Computed values

Within HSEsol, orthorhombic Mg2SeS [Fmm2, no. 42] is found to have an energy of mixing from MgSe and MgS in the I-43m structure of 2.223 meV/atom.